reaction Mo((CH3)3CN)2(N(CH3)2)2* → Mo(CH3C(CH2)(CH3)N)((CH3)3CN)(N(CH3)2)2* + H* on Mo(110) precovered with 9.1 O per nm², 1.75 nm² cell by r2SCAN+rVV10//rev-vdW-DF2 (remark: the same calculation in rev-vdW-DF2 missed its lab check on clean surfaces' barriers; the layer rearranges into a higher form than its reference, and a lower one may exist) => E<sub>TS</sub> − E<sub>IS</sub>, with the adsorbed reactant as initial state 1.36 eV